DFT results

With HSEsol, we obtain for chalcopyrite zinc tin diphosphide a computed band gap of 1.63 eV. Experimentally, it has a band gap of 1.66 eV (298 K, direct).